low-cristobalite SiO2(101) with 4.9 NH2 per square nanometre, etch step (*O)SiF3 + HF(g) + H2O(g) → *OH + H2O(g) + SiF4(g) (HF breaking the last Si-O back bond, with H2O as the proton's relay; once the site has reacted with 2 HF), simulation box with 1.63 nm² in-plane area
functional: r²SCAN+rVV10
remark: the saddle covers only a later part of the step; the surface is metastable, as it has a lower form
Si-F distance at the transition state (a bond that the reaction forms): 1.66 Å
transition-state O-H distance, shorter of the two bonds made: 0.98 Å
O-H bond length at the saddle point, longer of two new bonds: 1.36 Å
scissile F–H bond length in the transition structure: 2.03 Å
scissile O–H bond length in the transition structure: 1.12 Å
scissile Si–O bond length in the transition structure: 1.78 Å